Computed values

At the GGA-PBEsol level, Cd3AsI3 (Pm) shows a calculated max. energy gap near E_F of 0.921 eV and a calculated electronic gap between occupied and empty levels of 0.921 eV.

According to r²SCAN, the (010) face of monoclinic AgNi3Sn3 (Cm, No. 8) (6.1 Å slab) has a calculated energy band gap of 0.00 eV.

According to GGA-PBEsol, orthorhombic Ag8Ba3 (Immm, No. 71) has an electronic density of states near the Fermi level (within about 0.4 eV) of 0.387 states/eV per atom.

At the HSE06 level, an Au_{Ag} center in cubic AgLaYZn (F-43m, No. 216) (substitution level 1/8) shows an electronic density of states near the Fermi level (within about 0.4 eV) of 0.730 states/eV per atom.

According to rVV10, a neutral V_{Zr} center (site 1 of 2) in trigonal Hf3S9SeZr2 (P3m1, No. 156) (45 atoms per supercell, pure elements as reference) has a ΔE_f of 7.04 eV.

According to HSE06, Ca3Mg2In2 (Immm) (remark: doubtful: it includes the strain energy of another functional's geometry) has a formation energy from the elements of -0.32 eV/atom.

At the HSE06 level, the (010) face of monoclinic F7SrTa (P2_1/m, No. 11) (7.2 Å slab) shows a mean nearest-neighbor separation of 2.010 angstrom, a distance between the top and bottom atomic planes of the slab of 7.308 angstrom and a shortest interatomic distance d_min of 1.851 angstrom.

According to GGA-PBEsol, tetragonal In5TiZr4 (P4/mmm, No. 123) has a min. optical phonon freq. at Γ (imag. as negative) of 48.29 1/cm.